Simulation summary

Compound, Symmetry, Method, Calculated E_g (with SOC) [eV], Energy relative to competing phases [meV/atom]
Cs24Sn7As2Te23, No. 1, HSEsol, 1.59, 9